Computed values

compound; functional; remark; result
CuAl(10-1) [C2/m]/AlF3(0001) [R-3c] Schottky contact; r2SCAN+rVV10 with HSE06 band edges; this method failed a lab check: a barrier's change between two metals on one substrate; "electron barrier height 3.36 eV; hole barrier height 7.38 eV"
R-3m Sb(01-15) on Pa-3 RuS2(100); r2SCAN+rVV10 with HSE06 band edges; this method failed a lab check: a barrier's change between two metals on one substrate; "electron barrier height 0.40 eV; hole barrier height 1.34 eV"
a-Sc0.6Al0.4O1.5 deposited on AlGaAs2; r2SCAN with hybrid band edges; "a learned potential made the glass; this method failed its lab check"; "ΔE_c (insulator relative to the semiconductor) 1.569 eV; ΔE_v (semiconductor relative to the insulator) 3.147 eV"
RhTe2/monolayer phosphorene contact; r2SCAN+rVV10 with HSE06 band edges; this method failed a lab check: a barrier's change between two contacts, against spectra; "electron barrier height 1.086 eV; hole barrier height 0.431 eV"
a-Al0.9P0.1O1.6 deposited on Ge; r2SCAN with hybrid band edges; "a learned potential made the glass; this method failed its lab check"; "ΔE_c (insulator relative to the semiconductor) 2.834 eV; ΔE_v (semiconductor relative to the insulator) 4.129 eV"
RuGa deposited on c-BN(110); r2SCAN with HSE06 band edges; this method failed its lab check; "electron barrier height 2.69 eV; hole barrier height 3.09 eV"
Hf3Si2 on 3C-SiC(001); r2SCAN with HSE06 band edges; this method failed its lab check; "electron barrier height 0.84 eV; hole barrier height 1.38 eV"
Cu2As on Ga2AsP(001); r2SCAN with HSE06 band edges; this method failed its lab check; "electron barrier height 1.25 eV; hole barrier height 0.56 eV"